Computed values

Formula & Case & Theory & Remark & Result \\
\hline
an O vacancy with added N near the interface of amorphous HfO2 on amorphous In3GaZn2O8 & 0.5 Å into the amorphous In3GaZn2O8 from interface 2 & r2SCAN meta-GGA & one site in one model; a metastable level in HSE06; the glass itself may hold the carrier; the defect moves or rebonds away from this site; includes a wider rearrangement of the stack; the same calculation in HSE06 missed its lab check & (+5/+4) charge transition level above the VBM of amorphous In$_{3}$GaZn$_{2}$O$_{8}$ 0.53 eV \\
Al-site Zn near the a-Al$_{2}$O$_{3}$/a-In$_{3}$GaZn$_{2}$O$_{8}$ interface & 1.3 Å into the amorphous Al2O3 from interface 1, at a site bonded to 4 O & r2SCAN meta-GGA & one site in one model; a metastable level in HSE06; the glass itself may hold the carrier; the same calculation in HSE06 missed its lab check & (0/-1) charge transition level above the VBM of amorphous In$_{3}$GaZn$_{2}$O$_{8}$ 0.30 eV \\